bare W(110) slab, surface W atom (bonded to H and 10 W; level with the adsorbate-free surface's top heavy atom; one of 3 alike) beside reacted H2Se (split into Se (on W) and 2 × H (on W)), surface coverage 0.88 nm⁻²; r2SCAN ΔSCF on r2SCAN+rVV10 geometries (remark: its lab check passed, but had no case like this; other products may be lower); binding energy of the W 4f7/2 photoemission line (zero at the Fermi level, calibrated using one measured line) 31.20 eV; W 4f7/2 binding energy shift relative to the substrate peak -0.19 eV; ΔBE_initial(W 4f7/2) vs. substrate peak -0.04 eV; final-state contribution to the W 4f7/2 core-level shift relative to the substrate peak -0.15 eV